Simulation summary

1. m-HfO2, complex formed by an O vacancy and Nb substituting for Hf, charge -1, spin 1, on the O site with 4 Hf at a mean 2.20 Å, about C1 symmetry, nucleus: Hf with 7 O at 2.04 to 2.26 Å, 3.41 Å from the atom with the most spin: HSE06 (remark: hardly checked against measurements for such a metal; the isotropic part lacks core polarization) principal ¹⁷⁷Hf hyperfine value (smallest in size) 8.46 MHz, principal ¹⁷⁷Hf hyperfine value (middle in size) 8.88 MHz, principal ¹⁷⁷Hf hyperfine value (largest in size) 9.21 MHz